Within r2SCAN-D4//ωB97X-D3(BJ), the reaction ZrClI(g) + e⁻ → ZrI(g) + Cl⁻(g) (remark: not checked against measurements; a ground state's spin is unsure) is found to have an E$_{th}$ (thermochemical, 0 K) of 1.68 eV.

gaseous Al(CH3CH(CH2)CH3)Br2 (10 Pa in 100 Pa of N2) was studied in unimolecular rate theory on r2SCAN-D4//PBE0-D3(BJ) (remark: the same calculation in ωB97M-V missed its lab check on main-group rates), where its decadic logarithm of the overall unimolecular decomposition rate by single-step reactions, in s⁻¹, at 100 °C equals -1.9, its decadic logarithm of the overall unimolecular decomposition rate by single-step reactions, in s⁻¹, at 200 °C equals 1.1, its decadic logarithm of the overall unimolecular decomposition rate by single-step reactions, in s⁻¹, at 300 °C equals 3.1, its decadic logarithm of the overall unimolecular decomposition rate by single-step reactions, in s⁻¹, at 400 °C equals 4.6 and its temperature where the summed rate of all one-step unimolecular decomposition channels equals 0.01 s⁻¹ equals 95 °C.

Within r2SCAN+rVV10, the reaction Sn(CH3)4* → Sn vacancy + Sn(CH3)4(g) at a top Sn atom (originally bonded to 5 O and 1 F) on fluorinated rutile SnO$_2$(110) slab with 9.3 surface F per nm² (1.29 nm² cell) (remark: not checked against measurements; a state may be metastable; sensitive to the slab's thickness; the last uptake includes an O atom's return to its site) is found to have an etch product desorption energy of 0.88 eV.

Within rev-vdW-DF2, the reaction CHNC(CH3)NC* → CH3C(N)NC* + CH* on Al/Co-terminated CoAl(110) (remark: not checked against measurements; the program warned about an electronic state) is found to have a ΔE$_{rxn}$ (species adsorbed separately) of -0.60 eV.